DFT results

HSE06 gives NbHfSrNaO6 (#216) a calculated electronic band gap of 4.04 eV. RPBE gives AlSc5(001) (#63) (slab: large) a RPBE ΔE_ads(*H) of -1.03 eV, a RPBE ΔE_ads(*S) of -3.33 eV and a DFT-RPBE ΔΔE_ads(H − S) of 2.30 eV. r2SCAN predicts that Mg4Ni5Sb4 (R3m) has a compression modulus of 100 GPa. r2SCAN+U predicts that Ge2V2O7 (C2/c) has a formation energy from the elements of -2.13 eV atom⁻¹.